r²SCAN+rVV10 predicts that one H2 molecule on a free-standing h-BN sheet one atomic layer thick with a hole made by removing 16 atoms in four pyrene-fused rings, its 10 edge atoms each bearing a single H (two-sided asymmetry of the relaxed defect, with one side defined as upper) (remark: r2SCAN+rVV10 missed its lab check on the few such cases measured) has an adsorption energy in the physisorption well on the upper side, negative if bound of -0.059 eV.

RPBE on rescaled rev-vdW-DF2 geometries gives the C adatom on the mixed Si/Ti-terminated Ti5Si3(0001) surface (carbon coverage of 2.1 nm⁻², most stable position) (remark: the same calculation in rev-vdW-DF2 missed its lab check on pure metals) a C adsorption energy relative to gas-phase CH4 − 2 H2 (negative = exothermic) of 1.25 eV.